First-principles data

Compound & System & Method & Remark & Mean CN_eff(Ti) & Average Ti–ligand distance in the first coordination shell [angstrom] & Mean Ti Bader charge [e] & Average bond vector change in regions remote from the dopants [angstrom] \\
\hline
slab model of the orthorhombic Pca21 Hf0.5Zr0.5O2 (111) surface (free-standing, 6 cation layers) & polar axis c, Hf and Zr in alternate planes, with 1 × (OH⁻ added on the positive face and H⁺ added on the negative face), doped with 1 Ti for Hf per 45 Å² cell, dopants in the outermost cation layer at the polarization's negative face & r2SCAN+rVV10 & not checked against measurements & 5.3 & 1.975 & 2.31 & 0.00 \\